Simulation summary

an isolated pair of neutral Cs and W atoms, lowest electronic state found, classical scattering by the repulsive part of the potential, by centre-of-mass energy / scalar-relativistic ωB97M-V (remark: not checked against measurements) / cross section for momentum transfer at an energy of 100 eV 5.93 Å² / cross section for momentum transfer at an energy of 300 eV 3.82 Å² / cross section for momentum transfer at an energy of 1000 eV 2.17 Å² / cross section for momentum transfer at an energy of 3000 eV 1.22 Å²
I–Pt pair (neutral atoms, isolated), collision treated classically, repulsive wall only, lowest state found, as a function of relative translational energy / scalar-relativistic PBE0 (remark: not checked against measurements) / cross section for momentum transfer at an energy of 100 eV 5.72 Å² / cross section for momentum transfer at an energy of 300 eV 3.84 Å² / cross section for momentum transfer at an energy of 1000 eV 2.24 Å² / cross section for momentum transfer at an energy of 3000 eV 1.26 Å²
Sb–Ir pair (neutral atoms, isolated), collision treated classically, repulsive wall only, lowest state found, as a function of relative translational energy / scalar-relativistic r²SCAN (remark: not checked against measurements) / cross section for momentum transfer at an energy of 100 eV 5.65 Å² / cross section for momentum transfer at an energy of 300 eV 3.75 Å² / cross section for momentum transfer at an energy of 1000 eV 2.16 Å² / cross section for momentum transfer at an energy of 3000 eV 1.22 Å²
an isolated pair of neutral Sc and As atoms, lowest electronic state found, classical scattering by the repulsive part of the potential, by centre-of-mass energy / scalar-relativistic MP2 (remark: not checked against measurements; less sure, as one determinant describes the pair poorly) / cross section for momentum transfer at an energy of 100 eV 3.88 Å² / cross section for momentum transfer at an energy of 300 eV 2.31 Å² / cross section for momentum transfer at an energy of 1000 eV 1.14 Å² / cross section for momentum transfer at an energy of 3000 eV 0.568 Å²
Li–Ba pair (neutral atoms, isolated), collision treated classically, repulsive wall only, lowest state found, as a function of relative translational energy / scalar-relativistic CCSD(T) (remark: not checked against measurements; less sure, as one determinant describes the pair poorly) / cross section for momentum transfer at an energy of 300 eV 1.28 Å² / cross section for momentum transfer at an energy of 1000 eV 0.532 Å² / cross section for momentum transfer at an energy of 3000 eV 0.210 Å²
B–Al pair (neutral atoms, isolated), collision treated classically, repulsive wall only, lowest state found, as a function of relative translational energy / scalar-relativistic Hartree-Fock (remark: not checked against measurements) / cross section for momentum transfer at an energy of 100 eV 1.72 Å² / cross section for momentum transfer at an energy of 300 eV 0.815 Å² / cross section for momentum transfer at an energy of 1000 eV 0.320 Å² / cross section for momentum transfer at an energy of 3000 eV 0.105 Å²
Ca–Y pair (neutral atoms, isolated), collision treated classically, repulsive wall only, lowest state found, as a function of relative translational energy / scalar-relativistic PBE0 (remark: not checked against measurements) / cross section for momentum transfer at an energy of 100 eV 4.31 Å² / cross section for momentum transfer at an energy of 300 eV 2.54 Å² / cross section for momentum transfer at an energy of 1000 eV 1.28 Å² / cross section for momentum transfer at an energy of 3000 eV 0.612 Å²
Si–Ti pair (neutral atoms, isolated), collision treated classically, repulsive wall only, lowest state found, as a function of relative translational energy / scalar-relativistic ωB97M-V (remark: not checked against measurements) / cross section for momentum transfer at an energy of 100 eV 3.17 Å² / cross section for momentum transfer at an energy of 300 eV 1.83 Å² / cross section for momentum transfer at an energy of 1000 eV 0.808 Å² / cross section for momentum transfer at an energy of 3000 eV 0.359 Å²